Q: What does r²SCAN+U+rVV10 give for LaFe<sub>2</sub>Br<sub>8</sub> (space group Cm)?
A: The electron DOS effective mass is 15 m0, the effective density of states in the conduction band at room temperature is 1.4e+21 cm^-3, the ΔE to next CB (same spin) is 0.00 eV, the effective hole mass is 19 m0, the density of states effective mass of holes is 8.0 m0 and the effective DOS N<sub>v</sub> (T = 300 K) is 5.7e+20 cm^-3.